Simulation summary

r2SCAN run on Al4GeO8 (space group C2/m) finished: ΔEf = -3.02 eV per atom
PBEsol run on chalcopyrite InCuSe2, point defect Cu_In^{0}, 32-atom cell, from the pure elements finished: defect formation enthalpy ΔHf = 1.13 eV
SevenNet-l3i5 (machine-learned potential) run on Sn2SiGeO8 (space group P1) finished: ΔEf = -1.73 eV per atom
PBE run on AsP, film with its surfaces parallel to the (11-20) planes, about 9 Å thick (remark: doubtful: the gap is so narrow that the bands may be crossed or inverted) finished: theoretical minimum direct energy gap = 0.104 eV